Calculated properties

r2SCANh gives B4PAs2Sb (space group R3m) (+1% biaxial strain in the (11-20) plane) a volume of 14.4 Å³/atom.

r2SCAN+D3(BJ)-ATM+SOC predicts that SnRe3S6Se2 (space group P3m1) has a density of states within about 0.4 eV of the Fermi level of 0.477 states/eV per atom.

GGA-PBEsol predicts that Nb4C2PS (space group P-6m2) has a bulk modulus of 227 GPa.

r2SCAN meta-GGA gives NiNbGe (space group P6_3mc) a phonon-limited resistivity at 300 K of 45.7 μΩ cm.

HSE06 hybrid DFT gives SnPbZnMgS4 (space group P2/m) a calculated band gap of 0.41 eV.

PBEsol+DMFT predicts that WVS2Te2 (space group P3m1) (in the unit cell of NbWS2Te2) has a largest lasting moment of a d shell in the paramagnet of 0.699 μB, a largest instantaneous moment of a d shell of 1.944 μB and a mass enhancement of the quasiparticles of 1.614.

GGA-PBEsol gives CaSr2F6 (space group Immm) a mean electronic relative permittivity of 2.302 and a long-wavelength refractive index (mean over directions) of 1.517.

PET-MAD-S 1.6 (machine-learned potential) predicts that D019 Ir3Mo (under biaxial strain of +2.4% in the (11-20) plane) has a lowest optical phonon at the zone centre (negative if imaginary) of 83.53 cm⁻¹.

r2SCAN meta-GGA predicts that ScPt2Ga (space group P63/mmc) has a density of 12.29 g/cm³, a mean distance to the nearest neighbour of 2.642 Å, a lattice constant a of 4.263 Å, a lattice constant c of 8.670 Å and a mean distance from the Ga site to its 6 nearest neighbours of 2.580 Å.

DFT-LDA predicts that Al4Zn3Sr2Si (space group P-4m2) (remark: doubtful: it includes the strain energy of another functional's geometry) has a formation energy of -0.29 eV/atom.

HSE06 hybrid DFT predicts that Zr2InN (space group P63/mmc) (-0.75% biaxial strain in the (0001) plane) has a density of states within about 0.2 eV of the Fermi level of 0.327 states/eV per atom, an energy relative to the unstrained cell of 1.521 meV/atom and a mean in-plane stress, positive in tension of -1.838 GPa.

HSE06 hybrid DFT predicts that ordered BaLaAgSe0.5S2.5 (space group Cm) has a calculated smallest direct gap of 2.180 eV.